## m-hafnia, Os-on-Hf substitution, charge -3, spin 1/2, about C1 symmetry, nucleus: O with 1 Os at 1.97 Å and 2 Hf at 1.98 to 2.10 Å, 1.97 Å from the atom with the most spin
DD-PBE0 on HSE06 geometries results
remark: this charge is never the stable one
isotropic ¹⁷O hyperfine constant A_iso: -2.94 MHz
¹⁷O anisotropic HFCC A_aniso (A∥ = A_iso + 2A_aniso): -10.4 MHz
¹⁷O NQCC: -2.28 MHz
integrated spin magnetization in the atom's Voronoi volume: 0.072 electrons